NbMoSeTe3 in P-6m2 (-0.75% uniaxial strain along [1-100]) was studied in r²SCAN+rVV10, where its average DOS within approximately ±0.4 eV of the Fermi level equals 0.528 states/eV per atom, its energy difference ΔE with respect to the unstrained lattice equals 0.527 meV atom⁻¹ and its uniaxial stress σ (positive in tension) equals -0.819 GPa.
Within TASK, SnZr3Se6Te2 in P3m1, trigonal (at a pressure of 4.5 GPa) is found to have an average DOS within approximately ±0.4 eV of the Fermi level of 0.153 states/eV per atom.
Within DFT (PBEsol), paramontroseite vanadium dioxide (+2% strain applied along the [001] axis) is found to have an average DOS within approximately ±0.4 eV of the Fermi level of 0.513 states/eV per atom, a spin polarisation in the vicinity of the Fermi level of 86.81 %, a largest local spin magnetic moment μ_spin of 0.774 μ_B, an energy difference ΔE with respect to the unstrained lattice of 1.095 meV atom⁻¹ and a uniaxial stress σ (positive in tension) of 1.622 GPa.
Fe2ZnGa in I4/mmm was studied in AM05, where its average DOS within approximately ±0.4 eV of the Fermi level equals 0.676 states/eV per atom and its largest local spin magnetic moment μ_spin equals 2.274 μ_B.
VAu2 in Cmcm, orthorhombic was studied in BEEF-vdW, where its average DOS within approximately ±0.4 eV of the Fermi level equals 0.876 states/eV per atom and its largest local spin magnetic moment μ_spin equals 1.966 μ_B.
AuSnSb in P4/nmm, tetragonal was studied in optPBE-vdW (remark: doubtful), where its average DOS within approximately ±0.4 eV of the Fermi level equals 0.379 states/eV per atom and its energy relative to the F-43m ordering equals 12.53 meV atom⁻¹.
G-phase MnAl12 (at a pressure of 20 GPa) was studied in LAK, where its average DOS within approximately ±0.4 eV of the Fermi level equals 0.203 states/eV per atom.
TiMo3S2Te6 in P3m1, trigonal was studied in MS-PBEl, where its average DOS within approximately ±0.4 eV of the Fermi level equals 0.281 states/eV per atom.